First-principles data

Sc3HfC2Sb2 (space group P3m1, no. 156), Zr-on-Sc substitution (ZrSc) (site 2 of 3), 1/12 substitution; r2SCAN+SOC (remark: doubtful: it includes the strain energy of another functional's geometry); substitutional energy: -0.04 eV
3C-SiC (space group F-43m, no. 216), vanadium-on-Si substitution, 1/27 substitution; GGA-PBEsol; substitutional energy: 2.42 eV
MgPb5SSe5 (space group P2/m, no. 10), P-on-Se substitution (PSe) (next to 6 Pb), 1/10 substitution; PET-OMAD-S (machine-learned potential); substitutional energy: 1.38 eV
Mo2C (space group P-31m), Hf substituting for Mo, 1 in 18; PET-MAD-S 1.6 (machine-learned potential); substitutional energy: -1.29 eV
Ga7P4As3 (space group Cm, no. 8), S-on-As substitution (SAs) (site 2 of 3), 1/9 substitution; r²SCAN (remark: doubtful); substitutional energy: 0.55 eV
YCuOSe (space group P4/nmm, no. 129), Zn-on-Cu substitution (ZnCu), 1/8 substitution; optB88-vdW (remark: doubtful: it includes the strain energy of another functional's geometry); substitutional energy: 0.92 eV
rubidium silver mercury selenide RbAgHgSe2 (space group C2/m, no. 12), Mg-on-Ag substitution (MgAg), 1/6 substitution; r2SCAN+rVV10; substitutional energy: -1.61 eV
cobalt gold selenide Co2AuSe4 (space group I4_1/amd, no. 141), Cl-on-Se substitution (ClSe), 1/16 substitution; r²SCAN; substitutional energy: -0.22 eV
Ca3SiO (space group Imma, no. 74), P-on-Si substitution (PSi), 1/8 substitution; GGA-PBEsol (remark: doubtful); substitutional energy: -0.88 eV
intermetallic Rh2NiGa3 (space group P4/mmm, no. 123), Sn-on-Ga substitution (SnGa) (14-fold site), 1/12 substitution; GGA-PBEsol; substitutional energy: 0.91 eV
intermetallic Mg6YAg4 (space group P-6m2, no. 187), In-on-Mg substitution (InMg) (13-fold site), 1/18 substitution; LDA (remark: doubtful: it includes the strain energy of another functional's geometry); substitutional energy: -0.04 eV
spinel Mg2SiO4, Mn-on-Mg substitution (MnMg), 1/16 substitution; r²SCAN; substitutional energy: 2.49 eV
intermetallic Sr2Pd5Au5 (space group Pmmm, no. 47), Ba-on-Sr substitution (BaSr) (next to 6 Au and 12 Pd), 1/4 substitution; r2SCAN+SOC (remark: doubtful: it includes the strain energy of another functional's geometry); substitutional energy: 0.00 eV
intermetallic Ca2Ag5Zn5 (space group Pmmm, no. 47), Sr-on-Ca substitution (SrCa) (next to 10 Ag and 8 Zn), 1/4 substitution; HSE (remark: doubtful: it includes the strain energy of another functional's geometry); substitutional energy: 0.03 eV
sanmartinite (ZnWO4), Ca-on-Zn substitution (CaZn), 1/4 substitution; GGA-PBEsol; substitutional energy: -3.78 eV
rubidium potassium platinum telluride RbKPtTe2 (space group Imm2, no. 44), Na-on-Rb substitution (NaRb), 1/8 substitution; r2SCAN+rVV10+SOC (remark: doubtful: it includes the strain energy of another functional's geometry); substitutional energy: 0.57 eV
intermetallic Ba2SnBi2 (space group Cc, no. 9), La-on-Ba substitution (LaBa) (7-fold site), 1/12 substitution; r²SCAN; substitutional energy: 0.51 eV
Rh2Zn4GeSi (space group P-6m2, no. 187), Au-on-Rh substitution (AuRh) (next to 3 Ge and 8 Zn), 1/8 substitution; HSE; substitutional energy: 1.84 eV
manganese selenide MnSe (space group Amm2, no. 38), As-on-Se substitution (AsSe) (5-fold site), 1/12 substitution; r²SCAN; substitutional energy: 1.73 eV
K3BAs2 (space group C2/c), S substituting for As, 1 in 8; GGA-PBEsol; substitutional energy: -0.47 eV
intermetallic Ti3Mo2Ni (space group P4/mmm, no. 123), Hf-on-Mo substitution (HfMo), 1/8 substitution; r²SCAN; substitutional energy: 0.59 eV
gadolinium copper germanide GdCuGe (space group P6_3/mmc, no. 194), Sn-on-Ge substitution (SnGe), 1/8 substitution; N12 (remark: doubtful: it includes the strain energy of another functional's geometry); substitutional energy: 0.44 eV
TaNi4Cu (space group F-43m), Al substituting for Ni, 1 in 16; HSE (remark: doubtful: it includes the strain energy of another functional's geometry); substitutional energy: -1.06 eV
RbBrCl2 (space group P63/mmc), Te substituting for Br, 1 in 8; SCAN+rVV10 (remark: doubtful: it includes the strain energy of another functional's geometry); substitutional energy: 1.08 eV